Computed values

La2MgInN (P4/mmm); r²SCAN; La 5d PDOS at EF (states/eV/La atom): 0.37; La 4f PDOS at EF (states/eV/La atom): 0.040; In 5s PDOS at EF (states/eV/In atom): 0.005; In 5p PDOS at EF (states/eV/In atom): 0.29; N 2p PDOS at EF (states/eV/N atom): 0.020
tetragonal Gd2 Pb1 Pd2 (#127); r²SCAN; Gd 5d PDOS at EF (states/eV/Gd atom): 0.65; Gd 4f PDOS at EF (states/eV/Gd atom): 0.042; Pd 4d PDOS at EF (states/eV/Pd atom): 0.12; Pb 6s PDOS at EF (states/eV/Pb atom): 0.032; Pb 6p PDOS at EF (states/eV/Pb atom): 0.40
trigonal Ca1 Cu2 Sr1 Zn2 (#164); r²SCAN; Sr 4d PDOS at EF (states/eV/Sr atom): 0.64; Ca 3d PDOS at EF (states/eV/Ca atom): 0.45; Cu 3d PDOS at EF (states/eV/Cu atom): 0.059; Zn 3d PDOS at EF (states/eV/Zn atom): 0.006
monoclinic Cu3 Ga1 Sr3 (#12); r²SCAN; Sr 4d PDOS at EF (states/eV/Sr atom): 0.58; Cu 3d PDOS at EF (states/eV/Cu atom): 0.081; Ga 4s PDOS at EF (states/eV/Ga atom): 0.041; Ga 4p PDOS at EF (states/eV/Ga atom): 0.91
hexagonal C8 Cs1 (#191); r²SCAN; C 2p PDOS at EF (states/eV/C atom): 0.18
monoclinic Ca8 Cd1 Tl2 (#12); r²SCAN; Ca 3d PDOS at EF (states/eV/Ca atom): 0.28; Cd 4d PDOS at EF (states/eV/Cd atom): 0.005; Tl 6s PDOS at EF (states/eV/Tl atom): 0.003; Tl 6p PDOS at EF (states/eV/Tl atom): 0.23
trigonal Fe8 Nb3 Sn1 (#156); r²SCAN; Nb 4d PDOS at EF (states/eV/Nb atom): 1.45; Fe 3d PDOS at EF (states/eV/Fe atom): 0.58; Sn 5s PDOS at EF (states/eV/Sn atom): 0.026; Sn 5p PDOS at EF (states/eV/Sn atom): 0.23
cubic Hf1 Nb15 (#221); r²SCAN; Hf 5d PDOS at EF (states/eV/Hf atom): 1.41; Nb 4d PDOS at EF (states/eV/Nb atom): 1.24
orthorhombic Ba1 Rh1 (#62); r²SCAN; Ba 5d PDOS at EF (states/eV/Ba atom): 0.15; Rh 4d PDOS at EF (states/eV/Rh atom): 0.63
tetragonal As1 Sb1 Sr4 (#123); r2SCAN+rVV10; Sr 4d PDOS at EF (states/eV/Sr atom): 0.52; Sb 5s PDOS at EF (states/eV/Sb atom): 0.026; Sb 5p PDOS at EF (states/eV/Sb atom): 0.069; As 4s PDOS at EF (states/eV/As atom): 0.032; As 4p PDOS at EF (states/eV/As atom): 0.075
monoclinic Li1 Pa8 S17 (#12); r²SCAN; Pa 6d PDOS at EF (states/eV/Pa atom): 0.11; Pa 5f PDOS at EF (states/eV/Pa atom): 1.19; S 3p PDOS at EF (states/eV/S atom): 0.025
Ni2Rh4IrPt2 (C2/m); r²SCAN; Ni 3d PDOS at EF (states/eV/Ni atom): 1.22; Rh 4d PDOS at EF (states/eV/Rh atom): 1.14; Ir 5d PDOS at EF (states/eV/Ir atom): 1.29; Pt 5d PDOS at EF (states/eV/Pt atom): 0.74
WCo3 (Pm-3m); r²SCAN; W 5d PDOS at EF (states/eV/W atom): 0.22; Co 3d PDOS at EF (states/eV/Co atom): 0.33
tetragonal Ge2 Ni9 Sb1 (#123); r²SCAN; Ni 3d PDOS at EF (states/eV/Ni atom): 0.35; Ge 4s PDOS at EF (states/eV/Ge atom): 0.004; Ge 4p PDOS at EF (states/eV/Ge atom): 0.16; Sb 5s PDOS at EF (states/eV/Sb atom): 0.007; Sb 5p PDOS at EF (states/eV/Sb atom): 0.26
tetragonal Au6 In1 Zn1 (#123); r²SCAN; Au 5d PDOS at EF (states/eV/Au atom): 0.10; Zn 3d PDOS at EF (states/eV/Zn atom): 0.004; In 5s PDOS at EF (states/eV/In atom): 0.13; In 5p PDOS at EF (states/eV/In atom): 0.52
orthorhombic Ag1 Mg1 Sc3 (#63); r²SCAN; Sc 3d PDOS at EF (states/eV/Sc atom): 0.82; Ag 4d PDOS at EF (states/eV/Ag atom): 0.072